Simulation summary

formula; space group; theory; bulk modulus [GPa]
Cs1 F6 Li1 Ni1; No. 149; PET-OMAD-S (machine-learned potential); 27
ZnHg2TeSSe; P21; PBEsol; 54